Calculated properties

Q: What does r2SCAN+rVV10 give for AgBi2Te4 (P-3m1)?
A: The atomic volume is 32.6 Å³ per atom.